DFT results

formula, space group, functional, remark, formation energy [eV per atom]
cubic AlHfIrRu, No. 216, DFT (LDA), -, -0.99
triclinic NiPtV10, No. 2, GAM, doubtful: it includes the strain energy of another functional's geometry, -0.12
trigonal Cd3HgSeTe3, No. 156, PET-OMat-S (machine-learned potential), -, -0.41
TiAuAl, F-43m, DFT (PBEsol), -, -0.46
cubic GaRu2V, No. 225, hybrid DFT (HSE06), doubtful: it includes the strain energy of another functional's geometry, -0.74
chalcopyrite MgP2Sn, -, DFT (PBEsol), -, -0.30
cubic PdTa3, No. 223, DFT (r2SCAN), -, -0.16
monoclinic H4La4S2SeTe, No. 12, DFT (LDA), -, -1.64
tetragonal InNiSn, No. 129, MS-B86bl, doubtful: it includes the strain energy of another functional's geometry, -0.14
Ag2HgGeS3Te, Cm, revTPSS, doubtful: it includes the strain energy of another functional's geometry, -0.10
rhombohedral AsCuSnTe, No. 160, DFT (LDA), -, -0.07
ZnRh3, I4/mmm, PET-OMAD-S (machine-learned potential), -, -0.17
tetragonal Ni4O3Se, No. 121, hybrid DFT (HSE06), -, -0.79
tetragonal Cu3O4Sr, No. 123, DFT (PBEsol), -, -1.15
orthorhombic GeSi2VZr2, No. 65, DFT (LDA), doubtful: it includes the strain energy of another functional's geometry, -0.47
cubic CuHf3N4, No. 221, PET-OMAD-S (machine-learned potential), -, -1.44
cubic AlO4V, No. 216, MS2, doubtful: it includes the strain energy of another functional's geometry, -2.57
tetragonal BaGa2Sn2Sr, No. 99, SevenNet-0 (machine-learned potential), -, -0.46
CrPt2Ni2, C2/m, SevenNet-0 (machine-learned potential), not the ground state, -0.18
rhombohedral ordered Mg0.5Zn0.5S, No. 160, PBEsol+D3(BJ), doubtful: it includes the strain energy of another functional's geometry, -1.16
monoclinic Mg2Na2SnTe4, No. 12, hybrid DFT (HSE06), -, -0.82
tetragonal Ba2InOSr, No. 123, MACE-MPA-0 (machine-learned potential), -, -1.28
trigonal CPb4Si3, No. 156, MS2, -, 0.90
trigonal AlGa4InP6, No. 156, DFT (r2SCAN), -, -0.52